Calculated properties

We ran r2SCAN+rVV10//rev-vdW-DF2 on the reaction AlH(dmap)* → AlH* + dmap* on Al-terminated θ-CuAl2(001) (dmap: 1-dimethylamino-2-propoxide) (remark: the same calculation in rev-vdW-DF2 missed its lab check; DFT didn't follow the whole path) and found that its activation barrier from the adsorbed reactant is 1.48 eV.